Si$_{0.5}$Ge$_{0.5}$(100)(2×1) with two H per dimer (one on each atom), etch step Cl2(g) → Cl (on a further Ge) + Cl (on a further Si), with the surface's Ge-Si parted (the first reaction of Cl2 near the Si-Ge dimer bond of (*GeH)(*Si)2SiH), at a site with one Si that starts bonded to H at 1.49, Si at 2.35, Si at 2.36 and Ge at 2.46 Å, 1.22 nm² cell / r2SCAN+rVV10 (remark: one random arrangement of the alloy) / TS bond distance of the Cl–Cl bond cleaved in the reaction 2.28 Å